Co8Ta (space group I4/mmm), (101) facet, t_film = 9.6 Å / r2SCAN / net magnetic moment μ 1.40 μB/atom
MnCaAsH (space group P4/nmm), (100) facet, t_film = 7.6 Å / mBEEF / net magnetic moment μ 0.70 μB/atom
Ni2Co5 (space group C2/m) / r2SCAN+rVV10 / net magnetic moment μ 1.51 μB/atom
RhMnTiGe, film with its surfaces parallel to the (110) planes, ~13 Å thick, outermost Ge replaced by Pb / HSEsol / net magnetic moment μ 0.33 μB/atom
inverse Heusler CoMn2Si / vdW-DF2 / net magnetic moment μ 0.75 μB/atom
Ti5MoMn6 (space group Immm), (001) surface, 18.7 Å film / PBEsol / net magnetic moment μ 0.16 μB/atom
neptunium diarsenide (space group P4/nmm), (100) facet, t_film = 9.8 Å / PBEsol+SOC / net magnetic moment μ 0.82 μB/atom
Mg2MnNi3 (space group P63/mmc), (10-10) surface, 12.7 Å film / PBEsol / net magnetic moment μ 0.64 μB/atom
SnVS4 (space group Imma) / r2SCAN / net magnetic moment μ 0.18 μB/atom
Mn3Zr3Ge2Si, film with its surfaces parallel to the (10-10) planes, ≈11-Å-thick layer with the outermost Ge substituted by Pb, indices in the ordered crystal's lattice basis / PBEsol / net magnetic moment μ 0.67 μB/atom
Ni2Ge3O8 (space group C2/m) / vdW-DF2 / net magnetic moment μ 0.31 μB/atom
ErVO4 (space group I41/a), (001) surface, 11.0 Å film / PBEsol / net magnetic moment μ 0.50 μB/atom
Ni3Co2Fe3 (space group P4mm), (110) facet, t_film = 5.2 Å / HSE06 / net magnetic moment μ 1.98 μB/atom
wurtzite manganese(II) telluride, (11-20) facet, t_film = 4.4 Å / r2SCAN (remark: not the ground state) / net magnetic moment μ 2.50 μB/atom
MnAg3F7 (space group Cm), (010) facet, t_film = 7.1 Å / PBEsol / net magnetic moment μ 0.27 μB/atom
Pt4Co3Fe2 (space group C2/m), (001) facet, t_film = 7.5 Å / EV93 / net magnetic moment μ 1.52 μB/atom
Co7Mn3 (space group P4/mmm), (101) facet, t_film = 4.8 Å / PBEsol (remark: not the ground state; doubtful) / net magnetic moment μ 1.21 μB/atom
ReLi2Br6 (space group P-31m) / r2SCAN+rVV10 (remark: not the ground state) / net magnetic moment μ 0.33 μB/atom
GaNiPtRh (space group F-43m), (110) facet, t_film = 8.4 Å / LDA / net magnetic moment μ 0.22 μB/atom
Ti2WHfO8, film with its surfaces parallel to the (100) planes, t_film ≈ 10 Å, surface ∥ parent {100}_tet, Se replacing the outermost O / r2SCAN / net magnetic moment μ 0.19 μB/atom
neptunium trichloride (space group P63/m), (0001) facet, t_film = 4.2 Å / HSE06 / net magnetic moment μ 1.00 μB/atom
FePd2Au (space group P4/mmm) / r2SCAN (remark: doubtful: it relaxed to a cell whose proportions differ from the given one's by over 8%) / net magnetic moment μ 0.98 μB/atom
Pd3Eu (space group Pm-3m) / HSEsol / net magnetic moment μ 1.54 μB/atom
Al3Fe4, film with its surfaces parallel to the (001) planes, ~10 Å slab cut parallel to the {100} planes of the cubic parent structure / PBEsol+SOC / net magnetic moment μ 1.11 μB/atom